First-principles data

Task: estimate the r2SCAN+D3(BJ)-ATM+SOC result for Pd5InGe (P4/mmm).
Answer: average DOS within approximately ±0.4 eV of the Fermi level 0.353 states/eV per atom

Task: estimate the r2SCAN result for substitutional Co on the Ni site (Co_Ni) in PdNiF6 (R-3, No. 148) (substituted fraction x = 1/4).
Answer: total spin moment per cell 9 μ_B and largest atomic spin magnetic moment 2.750 μ_B

Task: estimate the PET-OMat-S (machine-learned potential) result for substitutional Ge on the Ta site (Ge_Ta) in KTaO3 (C2/m, No. 12) (substituted fraction x = 1/6).
Answer: substitution energy 6.33 eV

Task: estimate the PBEsol result for the (0001) surface of SnGe (P63/mmc) (21.2 Å film, hydrogen-capped).
Answer: average DOS within approximately ±0.2 eV of the Fermi level 0.027 states/eV per atom

Q: What does HLE17 give for a (100)-oriented surface of Hf2Rh2Au (P4/mbm, No. 127) (t_film = 11.0 Å) (remark: doubtful)?
A: The average DOS within approximately ±0.2 eV of the Fermi level is 0.590 states/eV per atom.

Task: estimate the PBEsol result for Sn6GaBi (P4/mmm, No. 123).
Answer: reflectivity at 589 nm 84.53 %, n at 589 nm 1.958, extinction coefficient at 589 nm 6.471, n at 193 nm 0.183 and extinction coefficient at 193 nm 2.053

Task: estimate the LDA result for the (001) surface of LaCoGe2 (Cmcm) (10.5 Å film) (remark: doubtful).
Answer: work function φ 3.99 eV

Q: What does PBEsol give for a (010)-oriented surface of Y2ScAlO6 (P21/c, No. 14) (t_film = 5.5 Å)?
A: The ionization energy is 5.83 eV.